Simulation summary

Compound & Space group & System & Method & Remark & Surface energy γ [J/m2] & measured \\
\hline
HfZrAs4 & Pmn21 & (100) surface, 3.6 Å film & DFT (LDA) & - & 1.21 & - \\
InGa4Sb5 & R3m & (11-20) surface, 4.5 Å film & PET-OMat-S (machine-learned potential) & - & 0.34 & - \\
LaRh$_2$B$_2$C & I4/mmm, no. 139 & (100)-oriented surface, film thickness 7.7 Å & PET-MAD-S 1.6 (machine-learned potential) & - & 1.93 & - \\
MoIr & P$\bar{6}$m2, no. 187 & (11$\bar{2}$0)-oriented surface, film thickness 9.6 Å & DFT (PBE) & doubtful: it includes the strain energy of another functional's geometry & 2.99 & - \\
TiCo$_2$Al & P4/mmm, no. 123 & (110)-oriented surface, film thickness 6.2 Å & DFT (PBEsol) & - & 2.10 & - \\
rutile titanium(IV) oxide & - & (100)-oriented surface, film thickness 9.2 Å & PBEsol+U & doubtful: it includes the strain energy of another functional's geometry & 0.94 & TiO2 (rutile, P42/mnm): mean surface energy 2.2 J/m² (calorimetry) \\
lanthanum monoxide & Fm$\bar{3}$m, no. 225 & (110)-oriented surface, film thickness 9.0 Å & MACE-MPA-0 (machine-learned potential) & - & 1.20 & - \\
3C-metallic silver & - & (311)-oriented surface, film thickness 12.5 Å & RPBE+D3 & doubtful: it includes the strain energy of another functional's geometry & 1.36 & Ag (Fm-3m): mean surface energy 1.13 J/m² (solid-vapor) \\
GeSiC & C2/m & (010) surface, 5.1 Å film & DFT (PBE) & - & 1.12 & - \\
δ-tungsten mononitride & P$\bar{6}$m2, no. 187 & (11$\bar{2}$0)-oriented surface, film thickness 10.0 Å & DFT (PBEsol) & - & 2.08 & - \\
CsCl-type caesium iodide & Pm$\bar{3}$m, no. 221 & (110)-oriented surface, film thickness 19.1 Å & DFT (PBEsol) & - & 0.13 & - \\
TiP-type hafnium monophosphide & P6$_3$/mmc, no. 194 & (11$\bar{2}$0)-oriented surface, film thickness 7.3 Å & PET-OMat-S (machine-learned potential) & - & 1.64 & - \\
Heusler ZrCu$_2$Al & - & (110)-oriented surface, film thickness 8.7 Å & DFT (LDA) & doubtful: it includes the strain energy of another functional's geometry & 2.26 & - \\
M'-yttrium orthotantalate & - & (010)-oriented surface, film thickness 5.5 Å & PET-MAD-S 1.6 (machine-learned potential) & - & 0.80 & - \\
ordered CuGa$_{0.5}$Al$_{0.5}$O$_2$ & Pnnm, no. 58 & (001)-oriented surface, film thickness 5.8 Å & LAK & doubtful: it includes the strain energy of another functional's geometry & 1.17 & - \\
wurtzite GaSb & P63mc & (11-20) surface, 6.6 Å film & revPBE & doubtful: it includes the strain energy of another functional's geometry & 0.32 & - \\